DFT results

Task: estimate the MACE-MPA-0 (machine-learned potential) result for BaCaTi2O6 (P4/mmm) (+1.5% biaxial strain in the (110) plane).
Answer: energy difference ΔE with respect to the unstrained lattice 6.034 meV/atom and half-trace of the in-plane stress tensor (compression negative) 5.048 GPa

Q: What does GGA-PBEsol give for GaAl2N3 (Cmc21) (remark: without LO-TO splitting)?
A: The maximum zone-center phonon frequency (no LO-TO splitting) is 785 cm-1.